First-principles data

When Sr4N2Se [No. 63] is calculated with PET-OMat-S (machine-learned potential), the lowest optical phonon frequency at Γ (imaginary shown as negative) is 32.18 1/cm.